DFT results

formula, space group, case, functional, remark, result
germanium phosphide (GeP), R-3m, -, rev-vdW-DF2, -, elastic constant C33 44.37 GPa; elastic constant C44 17.07 GPa; Poisson's ratio (Hill average) 0.205
MnNbZn6, P4/mmm, -, SevenNet-l3i5 (machine-learned potential), -, lowest optical phonon at the zone centre (negative if imaginary) 76.84 cm⁻¹
ordered Mg0.5Zn0.5O, C2/m, (001) in-plane biaxial strain of -3%, PBEsol, doubtful, hole mass (harmonic mean over directions) 1.061 m_e
TiIn2AlO6, R3, +1% biaxial strain in the (0001) plane, PBEsol, -, volume 11.0 Å³/atom